Simulation summary

| compound | symmetry | system | theory | result |
|---|---|---|---|---|
| BaTaNbS6 (barium tantalum niobium sulfide) | #143 | - | r2SCAN+rVV10 and r2SCAN | C11 85.2 GPa; C12 37.9 GPa; C13 12.8 GPa; C33 37.1 GPa; C44 6.8 GPa; C14 0.4 GPa |
| Ca2TiO4 | Fddd | at 300 K | r2SCAN | cutoff frequency for 50% of the phonon heat transport 80 cm^-1; cutoff frequency for 90% of the phonon heat transport 205 cm^-1 |